Formula; Symmetry; Case; Functional; Remark; Result
cyclo[CCCH2CH2CCHCHCH2]_ad + O_ad → cyclo[CCCH2CHCCHCHCH2]_ad + OH_ad on the (211) surface of Rh; -; -; harmonic transition-state theory on r2SCAN+rVV10//rev-vdW-DF2; "the same calculation in rev-vdW-DF2 missed its lab check on barriers; the slab's lower magnetic state isn't used"; "log10 of the forward rate constant in s⁻¹ (200 °C, per site at unit coverages) 0.4; log10 of the forward rate constant in s⁻¹ (300 °C, per site at unit coverages) 2.6; log10 of the forward rate constant in s⁻¹ (400 °C, per site at unit coverages) 4.2; log10 of the backward rate constant in s⁻¹ (300 °C, per site at unit coverages) -0.7"
RhF on Si-terminated MnP-type RhSi(011), axes b < a < c; -; -; optB88-vdW//rev-vdW-DF2; "the same calculation in rev-vdW-DF2 missed its lab check; a bond is so stretched that an adsorbate may be little more than its pieces"; formation energy (against Rh(s), HF(g) and H2(g)) -0.21 eV
Si2Ti; Fddd; random distribution of Si on the Ti sublattice, c = 6.2/100 per lattice site, or 19% relative to Ti sites only; r2SCAN on PBEsol geometries; many defects may have changed form on relaxing; density of states at the Fermi level 0.37 states/(eV atom)
indium zinc oxide (amorphous, 5 In per 1 Zn); -; "O atom (bonded to 2 In and 2 Zn; 3.70 Å from the defect) at interstitial H (charge +1; as a hydroxyl; nearest metals In at 2.4 Å, Zn at 2.5 Å, In at 2.6 Å, Zn at 2.9 Å and In at 3.2 Å)"; LAK on r2SCAN geometries; "such values missed their lab check; a learned potential made the glass"; quadrupole coupling C_Q of ¹⁷O 3.04 MHz
reaction Sc(CH3CH(CH2)CH3)Cp2* → Sc(CH3C(CH2)CH3)Cp2* + H* on Al/Sc-terminated Al3Sc(111); -; -; RPBE//rev-vdW-DF2; "this method puts whole depositions too far uphill; a pose with a barely broken bond is lower"; reaction energy (each species adsorbed separately) -0.14 eV
the gas-phase dissociative ionization e⁻ + SiH(NEt2) → SiH⁺ + NEt2 + 2 e⁻; -; -; CCSD(T)//ωB97X-D3(BJ); not checked against measurements; thermochemical threshold energy at 0 K 12.00 eV
Os; P63/mmc; free-standing (0001) slab, 0.43 nm thick,, conduction along [1-100] at 300 K, 2 atomic planes thick; r2SCAN; not checked against measurements; "ballistic conductance per width 9.24 G₀/nm; ballistic conductance per cross-sectional area 1.66 ×10¹⁵ S/m²; ratio to the bulk's ballistic conductance per area 1.47; ratio to the bulk's conductivity (at the same constant relaxation time) 1.08"
the aqueous cleavage of the Si-N bond of Si(NHSiH3)2F-NHSiH3 (a cluster model of silicon nitride) by H3PO4; -; 3 further explicit waters, etchant at 1 mol/L, associative path; LC-ωPBE-D3(BJ)/SMD//B3LYP-D4; "this method missed its lab check; the change with temperature is unreliable; ωB97M-V's Si-N barriers are far below those from measured etch rates"; "log10 of the Eyring rate per bond in s⁻¹ (80 °C, 1 mol/L of etchant) 5.1; log10 of the Eyring rate per bond in s⁻¹ (160 °C, 1 mol/L of etchant) 4.7"
tetragonal (P42/nmc) Hf0.5Zr0.5O2 with Gd on 6.25% of the cation sites, Ga on 6.25% of the cation sites and compensating vacancies on 3.12% of the O sites; -; stress-free, one quasi-random Hf14Zr14Gd2Ga2O62 cell; PBEsol; not checked against measurements; mean optical permittivity 5.24
methyl-functionalized amorphous SiO2 (model of SiOCH) with 2.8 Si-CH3/nm² and 1.4 OH/nm²; -; "reaction C-H* + RuO4 → C-(RuO4·H)* at a full inhibitor layer of butanoic acid (bound by nPrCOOH + OH* → C4H7O2* + H2O; 0.7 per nm²), 1.45 nm² periodic slab model"; ωB97M-V//r2SCAN+rVV10; "not checked against measurements; one patch of a glass that a learned potential made; the slab may have a lower form"; reaction energy (from the separated reactants to the adsorbed products) -2.12 eV
the reaction C2H4* + O* → CH2CH* + OH* on Ru(0001); -; -; harmonic transition-state theory on rev-vdW-DF2; this method missed its lab check on barriers; "log10 of the forward rate constant in s⁻¹ (200 °C, per site at unit coverages) -0.7; log10 of the forward rate constant in s⁻¹ (300 °C, per site at unit coverages) 1.8; log10 of the forward rate constant in s⁻¹ (400 °C, per site at unit coverages) 3.5; log10 of the backward rate constant in s⁻¹ (300 °C, per site at unit coverages) 4.8"
indium zinc oxide (amorphous, 1 In per 3 Zn); -; O atom (bonded to 3 In and 1 Zn at 2.07 to 2.18 Å), defect-free, melt-quenched sample 4; LAK on r2SCAN geometries; "such values missed their lab check; a learned potential made the glass"; quadrupole coupling C_Q of ¹⁷O 2.93 MHz
clean TiN(100) surface; -; bis(tert-butylimido)bis(dimethylamido)molybdenum adsorbed, 1.78 nm² periodic slab model; optB88-vdW//r2SCAN+rVV10; not checked against measurements; molecular adsorption energy (negative if bound) -3.94 eV
SiC; P63mc; N on Si's site at the single Shockley stacking fault (4,2) on (0001), 6H polytype, Zhdanov numbers counted towards the Si face, charge +1; PBEsol on r2SCAN geometries; not checked against measurements; "segregation energy (on the site nearest the fault plane, negative if bound, from the side of the polar fault on which the guest's energy is lower) 0.104 eV; segregation energy (on the lowest site near the fault, negative if bound, from the side of the polar fault on which the guest's energy is lower) 0.056 eV"
a-Al2O3 (7.2 F/nm²); -; "surface F atom (bonded to Al, and to In of the adsorbate; 0.1 Å below the adsorbate-free surface's top heavy atom; one of 2 alike) beside reacted InMe3 (split into C2H6In (on F) and CH3 (on Al)), 0.90 nm⁻² coverage"; PBEsol ΔSCF on r2SCAN+rVV10 geometries; "its lab check passed, but had no case like this; one small patch, and a learned potential made the glass; the surface is metastable, as it has a lower form; other products may be lower"; core-level F 1s binding energy (from the vacuum level of the adsorbate-free surface, calibrated to one measured line) 692.49 eV
O vacancy binding two H atoms in amorphous In-Ga-Zn-O (In:Ga:Zn = 2:1:1); -; average over sites; HSE06 (relaxed in HSE06); "a learned potential made the glass; not checked against measurements; the RPA puts such levels lower in energy"; "transition level below conduction band (+2/0) -0.61 eV; transition level below conduction band (+2/0, after any downhill hop at each charge) -0.54 eV"
wurtzite GaN; P63mc; B on Ga's site next to interstitial Ga, charge +1, atom: B with 1 N at 1.27 Å and 4 Ga at 1.93 to 2.46 Å, part of the defect; HSE06 ΔSCF on r2SCAN geometries; such values missed their lab check, which had only other elements; core-level B 1s binding-energy shift (relative to B on Ga's site at charge 0) -0.97 eV
β-Si3N4; P63/m; Sb on Si's site, net spin 1 μB at charge 0 and 0 μB at charge -1, in a metastable form at charge -1; HSE06 + one-dimensional multiphonon theory; "one charge is never the lowest (negative U); other routes probably dominate; such values missed their lab check badly, and real capture can be far faster"; "direct multiphonon capture cross-section at 300 K (hole capture at charge -1) 2.6e-24 cm²; direct multiphonon capture cross-section at 450 K (hole capture at charge -1) 1.5e-23 cm²; direct multiphonon capture coefficient at 300 K (hole capture at charge -1) 3e-17 cm³/s; activation energy of the capture cross-section near 300 K (hole capture at charge -1) 0.08 eV"
dissociation of Ta(NH3)I3* into Ta(NH3)I2* and I* on N-terminated ε-TaN(10-11); -; -; r2SCAN+rVV10//rev-vdW-DF2; "the same calculation in rev-vdW-DF2 missed its lab check; the saddle has no imaginary mode on a rigid slab"; activation barrier from the adsorbed reactant 0.04 eV
the gas-phase dissociative electron attachment e⁻ + MoCl3(NEt2) → MoCl3 + NEt2⁻; -; -; r2SCAN-D4//ωB97X-D3(BJ); not checked against measurements; thermochemical threshold energy at 0 K 2.29 eV
gaseous AsMe2(SMe); -; name: (methanethiolato)dimethylarsine; ωB97M-V//ωB97X-D3(BJ); "not checked against measurements; the ion is at best metastable"; "adiabatic electron affinity -0.21 eV; anion vertical detachment energy 1.05 eV"
dipolar dissociation (DD) channel e⁻ + WF2(OH) → [OH]⁻ + [WF2]⁺ + e⁻ (gas phase); -; -; PBE0-D3(BJ)//ωB97X-D3(BJ); "not checked against measurements; a ground state's spin is unsure"; thermochemical threshold energy at 0 K 11.29 eV
MoSi2(10-11) surface reaction SiH2I* → SiH2* + I* (hexagonal crystal structure, Si-terminated slab); -; -; rev-vdW-DF2; -; "Si-I distance in the transition state (breaking bond) 3.17 Å; magnitude of the transition state's imaginary frequency (rigid slab) 55 cm-1; net Bader charge on the adsorbate in the transition state -0.27 e; zero-point correction to the forward barrier 0.01 eV"
antipolar orthorhombic (Pbca) HfO2 doped with 6.25 cat.% Ti; -; εxx = εyy = -1% referred to the polar phase's (111) plane, this phase's own lowest-energy orientation, one SQS realization, Hf30Ti2O64; LDA; not checked against measurements; energy relative to the polar Pca21 film -21.2 meV per formula unit